DFT (r2SCAN) gives ScYLa2O6 (P2_1/c, #14) an electron effective mass of 1.61 m_e.
OFR2 gives La2InScSe6 (Pm, #6) (remark: doubtful) an electron effective mass of 0.37 m_e.
DFT-PBEsol predicts that Zn2Ge2P3As (C2, #5) has an electron effective mass of 0.22 m_e.
DFT (r2SCAN) gives C3NH5Br (P-1) (remark: doubtful) an electron effective mass of 2.67 m_e.
DFT (r2SCAN) predicts that Y2Si2O7 (P4_32_12, #96) has an electron effective mass of 1.26 m_e.
DFT-PBEsol gives Pb2SrB3P3O15 (C2, #5) (remark: doubtful) an electron effective mass of 1.47 m_e.
rev-vdW-DF2 predicts that LiH3S2 (C2/m, #12) has an electron effective mass of 0.50 m_e.
r2SCAN+D3(BJ)-ATM predicts that NbSe2Cl2 (P-1, #2) (remark: doubtful) has an electron effective mass of 1.26 m_e.
HSE12s gives W2Mo3S4Se6 (Cm) (remark: doubtful) an electron effective mass of 0.66 m_e.
DFT (LDA) gives Zn4CdS2Se3 (R3m, #160) an electron effective mass of 0.09 m_e.
LAK predicts that B4AsP3 (P-43m, #215) has an electron effective mass of 0.32 m_e.
r2SCAN+D3(BJ) gives PtHf2Se4Te2 (Cm, #8) (remark: doubtful) an electron effective mass of 1.59 m_e.